formula & symmetry & case & functional & remark & isotropic ¹H hyperfine coupling a [MHz] & axial ¹H hyperfine coupling b (A∥ = a + 2b) [MHz] & net spin on the atom (in its Voronoi cell) [electrons] \\
\hline
α-Al₂O₃ & No. 167 & Hᵢ–Zn_Al pair, charge +2, spin 1, about C1 symmetry, nucleus: H with 1 O at 0.99 Å, part of the defect, 2.93 Å from the atom with the most spin & r²SCAN on HSE06 geometries & - & -0.39 & 1.98 & 0.001 \\
zinc-blende BN & - & Hᵢ–O_N pair, charge +1, spin 1/2, about C3v symmetry, nucleus: H with 1 O at 1.14 Å and 1 B at 1.22 Å, part of the defect and with the most spin & DD-PBE0 on HSE06 geometries & this charge is never the stable one & 429 & 52.6 & 0.285 \\